DFT results

PET-OMat-S (machine-learned potential) gives Sc8Si5C (I-4) a G_Hill of 36.93 GPa, a VRH Young's modulus of 96.22 GPa, a max. Γ phonon freq. (computed cell) of 410.2 cm^-1, a Hill-averaged Poisson ratio of 0.303, an aggregate compressional wave velocity V_P of 6.331 km s⁻¹ and a polycrystalline transverse sound velocity of 3.368 km s⁻¹.

hybrid DFT (HSE06) predicts that B4PAsSb2 (R3m) (uniaxial [11-20] strain of -0.5%) has a lowest zone-center optical phonon frequency (negative if imaginary) of 84.01 cm^-1.